Simulation summary

polar orthorhombic (Pca21) HfO2 with Ga on 18.8% of the cation sites and compensating vacancies on 4.69% of the O sites, stress-free, one quasi-random Hf26Ga6O61 cell, single domain, axis 1 the long one and 3 along the polarization as counted from fluorite by PBEsol (remark: not checked against measurements) -> elastic constant C11 283 GPa, elastic constant C22 329 GPa, elastic constant C33 321 GPa, elastic constant C23 111 GPa, elastic constant C13 87 GPa, elastic constant C12 120 GPa
polar o-HfO2 with 6.25% of the cations replaced by Sr and 3.12% of the O sites left vacant as compensation, (001) film, -2% biaxial strain, Hf30Sr2O62 SQS cell, single domain, axis 1 = long axis, axis 3 ∥ P (fluorite reference) by r2SCAN (remark: not checked against measurements) -> elastic constant C11 410 GPa, elastic constant C22 358 GPa, elastic constant C33 393 GPa, elastic constant C23 136 GPa, elastic constant C13 132 GPa, elastic constant C12 174 GPa
polar o-HfO2 with 6.25% of the cations replaced by La and 1.56% of the O sites left vacant as compensation, fully relaxed (zero stress), one Hf30La2O63 SQS realization, single ferroelectric domain, Voigt axes 1 ∥ long lattice vector and 3 ∥ P counted from fluorite by HSE06 (remark: not checked against measurements) -> elastic constant C11 335 GPa, elastic constant C22 382 GPa, elastic constant C33 384 GPa, elastic constant C23 125 GPa, elastic constant C13 98 GPa, elastic constant C12 129 GPa
wurtzite-structure AlN with 16.7% of its cation sites occupied by Y, (0001) film, equibiaxial strain -1%, one SQS realization (Al40Y8N48), single polarization domain by LDA (remark: not checked against measurements) -> elastic constant C11 321 GPa, elastic constant C12 153 GPa, elastic constant C13 128 GPa, elastic constant C33 297 GPa, elastic constant C44 86 GPa
wurtzite AlN with 25% Ca and 25% Si on the cation sublattice, 0 GPa, Al24Ca12Si12N48 quasirandom supercell, single configuration, one polar domain by r2SCAN (remark: not checked against measurements) -> elastic constant C11 271 GPa, elastic constant C12 123 GPa, elastic constant C13 102 GPa, elastic constant C33 252 GPa, elastic constant C44 86 GPa
wurtzite GaN with 8.33% Zn and 8.33% Ti on the cation sublattice, 0 GPa, Ga40Zn4Ti4N48 quasirandom supercell, single configuration, one polar domain by r2SCAN+rVV10 (remark: not checked against measurements) -> elastic constant C11 338 GPa, elastic constant C12 139 GPa, elastic constant C13 107 GPa, elastic constant C33 356 GPa, elastic constant C44 87 GPa
wurtzite GaN with Lu on 41.7% of the cation sites, stress-free, one quasi-random Ga28Lu20N48 cell, single domain by LDA (remark: not checked against measurements) -> elastic constant C11 249 GPa, elastic constant C12 135 GPa, elastic constant C13 128 GPa, elastic constant C33 199 GPa, elastic constant C44 66 GPa
wurtzite-structure ZnO with 33.3% of its cation sites occupied by Be, 0 GPa, Zn32Be16O48 quasirandom supercell, single configuration, one polar domain by HSE06 (remark: not checked against measurements) -> elastic constant C11 249 GPa, elastic constant C12 120 GPa, elastic constant C13 105 GPa, elastic constant C33 251 GPa, elastic constant C44 58 GPa
wurtzite-structure GaN with 33.3% of its cation sites occupied by Gd, (0001) film, equibiaxial strain +2%, one SQS realization (Ga32Gd16N48), single polarization domain by LDA (remark: not checked against measurements) -> elastic constant C11 219 GPa, elastic constant C12 115 GPa, elastic constant C13 111 GPa, elastic constant C33 210 GPa, elastic constant C44 66 GPa
wurtzite-structure Al0.75Sc0.25N with 4.17% of its cation sites occupied by Lu, 0 GPa, Al34Sc12Lu2N48 quasirandom supercell, single configuration, one polar domain by LDA (remark: not checked against measurements) -> elastic constant C11 314 GPa, elastic constant C12 154 GPa, elastic constant C13 137 GPa, elastic constant C33 220 GPa, elastic constant C44 100 GPa
wurtzite Al0.67Sc0.33N with Y on 8.33% of the cation sites, (0001) film at -2% biaxial strain, one quasi-random Al28Sc16Y4N48 cell, single domain by r2SCAN (remark: not checked against measurements) -> elastic constant C11 288 GPa, elastic constant C12 155 GPa, elastic constant C13 129 GPa, elastic constant C33 239 GPa, elastic constant C44 80 GPa
polar orthorhombic (Pca21) ZrO2 with Gd on 3.12% of the cation sites and Nb on 3.12% of the cation sites, stress-free, one quasi-random Zr30GdNbO64 cell, single domain, axis 1 the long one and 3 along the polarization as counted from fluorite by r2SCAN (remark: not checked against measurements) -> elastic constant C11 336 GPa, elastic constant C22 380 GPa, elastic constant C33 371 GPa, elastic constant C23 124 GPa, elastic constant C13 97 GPa, elastic constant C12 129 GPa